Simulation summary

W2Pt (Fm-3m) | SevenNet-l3i5 (machine-learned potential) | lowest Γ-point phonon frequency excluding acoustic modes (imaginary reported as negative) 74.57 cm⁻¹
Pb$_5$S$_2$Se$_3$ (#166) | PET-OMat-S (machine-learned potential) | volume per atom 28.8 Å^3/atom
Mo (Im-3m), +1.5% biaxial strain in the (001) plane | optB88-vdW | electronic DOS in a window of about ±0.2 eV centered on the Fermi energy 0.651 states/eV per atom | average band velocity magnitude at E$_F$ 7.773 10⁵ m/s
GaBAsSb (#160), lattice fixed to that of InBAsSb | r2SCAN+rVV10 | electronic DOS in a window of about ±0.2 eV centered on the Fermi energy 0.351 states/eV per atom | average band velocity magnitude at E$_F$ 6.989 10⁵ m/s
Mg$_2$STe (#156), (11$\bar{2}$0) biaxial strain, ε = +2% | PBE0@PBE | calculated band gap 2.78 eV
TaVC$_2$ (#166) | DFT-PBE | electronic DOS in a window of about ±0.2 eV centered on the Fermi energy 0.418 states/eV per atom | average band velocity magnitude at E$_F$ 4.819 10⁵ m/s
BaAl$_2$PbO$_6$ (#121) | DFT-PBEsol | volume per atom 11.2 Å^3/atom
Cd$_5$HgS$_3$Se$_3$ (#156) | DFT-PBEsol | Voigt–Reuss–Hill shear modulus 16.14 GPa | isotropic Young's modulus in the Voigt–Reuss–Hill (VRH) scheme 44.17 GPa | C$_{11}$ 82.82 GPa | C$_{12}$ 44.82 GPa | C$_{13}$ 40.13 GPa | C$_{33}$ 88.81 GPa